Compound & Symmetry & System & Functional & Surface energy per unit area [J/m2] \\
\hline
ZnPtZr4 & #12 & (100) facet, film 5.4 angstroms in thickness & PET-OMAD-S (machine-learned potential) & 2.07 \\
Rb2SnF6 (rubidium hexafluorostannate) & #164 & (10-10) facet, film 16.1 angstroms in thickness & PBE & 0.16 \\